Computed values

| Formula | Space group | Case | Method | Result |
|---|---|---|---|---|
| TlSrWNbO6 | F-43m | on the lattice of KSrWNbO6 | TPSS | density of states within about 0.2 eV of the Fermi level 0.240 states/eV per atom |
| Co2Au3In3 | P3m1 | -1.5% uniaxial strain along [0001] | r2SCAN+rVV10 | density of states within about 0.2 eV of the Fermi level 0.508 states/eV per atom; spin polarisation near the Fermi level -24.79 %; largest spin moment on one atom 2.051 μB |
| RuNiAl2 | P4/mmm, no. 123 | +3% shear strain between [100] and [001] | WC | density of states within about 0.2 eV of the Fermi level 0.351 states/eV per atom; mean Fermi velocity 5.274 10⁵ m/s |
| TaW2N3 | Cm | on the lattice of TaNb2N3 | revTPSS | density of states within about 0.2 eV of the Fermi level 0.454 states/eV per atom |